We ran PBEsol on tetragonal VMoN2 [P4/mmm, No. 123] and found that its density of states within about 0.2 eV of the Fermi level is 0.852 states/eV per atom, its mean Fermi velocity is 3.731 10⁵ m/s, its spin polarisation near the Fermi level is 16.09 % and its largest spin moment on one atom is 0.496 μB.
We ran PBEsol on Ti4In2CN [P-3m1] (+1.5% uniaxial strain along [11-20]) and found that its mean transverse strain is -0.318 %.
When YLaAl2O6 [R3] is calculated with MACE-MPA-0 (machine-learned potential), the bulk modulus is 153 GPa.
When tetragonal Zn5S3Te2 [I-4m2, No. 119] is calculated with PET-OMat-S (machine-learned potential) (remark: without LO-TO splitting), the top optical phonon is 291 cm-1.
When monoclinic NaOH (-1% uniaxial strain along [100]) is calculated with PET-OMat-S (machine-learned potential), the energy relative to the unstrained cell is 0.268 meV/atom and the uniaxial stress, positive in tension is -0.805 GPa.
We ran PBE on a sheet of GeSe (-1.5% biaxial strain in its plane) and found that its electron affinity is 3.69 eV.
We ran MACE-MPA-0 (machine-learned potential) on rhombohedral InGaAl2O6 [R3, No. 146] (+1.2% biaxial strain in the (0001) plane) and found that its energy relative to the unstrained cell is 3.900 meV/atom and its mean in-plane stress, positive in tension is 5.032 GPa.
We ran PBEsol on hexagonal Y2TlP3 [P-6m2, No. 187] (on the lattice of Y2InP3) and found that its density of states within about 0.2 eV of the Fermi level is 0.274 states/eV per atom.
We ran PET-OMAD-S (machine-learned potential) on rhombohedral MgHgS2 [R3m, No. 160] and found that its volume is 23.8 Å³/atom.
We ran LDA on rhombohedral TiAlO3 [R3c, No. 161] and found that its density of states within about 0.2 eV of the Fermi level is 0.509 states/eV per atom, its spin polarisation near the Fermi level is 95.53 % and its largest spin moment on one atom is 0.856 μB.
When trigonal Ga4Te2SeS [P3m1, No. 156] is calculated with LDA, the bulk modulus is 31 GPa.
We ran r2SCAN on monoclinic HfTi2VO8 [Pm, No. 6] and found that its largest spin moment on one atom is 0.783 μB.
When a sheet of PdTiMoSe6 (-1.2% biaxial strain in its plane) is calculated with PBE, the energy relative to the unstrained cell is 2.918 meV/atom and the mean in-plane stress, positive in tension is -1.086 N/m.
Measurements on MnNi3 (Pm-3m) find a saturation moment per atom of 1.02 μB (atomically ordered). We ran RPBE on Cu3Au-type MnNi3 and found that its net moment is 1.19 μB/atom.
We ran MS2 on an atomically thin sheet of TiTe2 and found that its density of states within about 0.2 eV of the Fermi level is 0.412 states/eV per atom.
We ran PET-OMAD-S+D3(BJ) (machine-learned potential) on LaCuOSe [P4/nmm] (on the lattice of LaCuOTe) (remark: doubtful: it relaxed to a cell whose proportions differ from the given one's by over 8%; without LO-TO splitting) and found that its top optical phonon is 370 cm-1.
We ran MACE-MPA-0 (machine-learned potential) on trigonal Mg4SSe2Te [P3m1, No. 156] and found that its energy of formation is -1.19 eV/atom.
We ran PBE on cubic LiMg2Ge [Fm-3m, No. 225] (on the lattice of LiAg2Ge) and found that its density of states within about 0.2 eV of the Fermi level is 0.442 states/eV per atom, its mean Fermi velocity is 7.915 10⁵ m/s, its Drude plasma energy (mean over directions) is 6.834 eV and its resistivity times mean free path, ρλ (mean over directions) is 8.774 10⁻¹⁶ Ω m².
We ran PET-MAD-S 1.6 (machine-learned potential) on SrCa3Zn2P4 [Amm2] and found that its energy of formation is -1.02 eV/atom.
We ran PBE on cubic V4Co7Ge6 [Im-3m, No. 229] and found that its density of states within about 0.4 eV of the Fermi level is 1.012 states/eV per atom, its spin polarisation near the Fermi level is 38.97 % and its largest spin moment on one atom is 0.819 μB.
We ran WC on CoZnTe2 [R-3m] and found that its density of states within about 0.2 eV of the Fermi level is 0.635 states/eV per atom and its mean Fermi velocity is 4.405 10⁵ m/s.
We ran SevenNet-l3i5 (machine-learned potential) on tetragonal Cu6AuSn [P4/mmm, No. 123] and found that its elastic constant C44 is 36.83 GPa, its Poisson's ratio (Hill average) is 0.394, its longitudinal speed of sound in a polycrystal is 4.060 km/s, its transverse speed of sound in a polycrystal is 1.699 km/s and its elastic Debye temperature is 237.9 K.
When tetragonal BaCo2As2 [I4/mmm, No. 139] (on the lattice of SrCo2As2) is calculated with PBEsol, the mean distance to the nearest neighbour is 2.474 Å and the mean distance from the Ba site to its 22 nearest neighbours is 3.520 Å.
When rhombohedral YInAl2O6 [R32, No. 155] (-2% biaxial strain in the (0001) plane) is calculated with PBE, the energy relative to the unstrained cell is 12.88 meV/atom and the mean in-plane stress, positive in tension is -10.06 GPa.